DFT results

When RbAuSe$_{2}$O$_{8}$ [P$\bar{1}$] is calculated with WC, the theoretical smallest direct gap is 2.090 eV. When AuCa2N [R3m] (lattice fixed to that of Sr2AuN) is calculated with evGW0@r2SCAN, the theoretical smallest direct gap is 1.025 eV.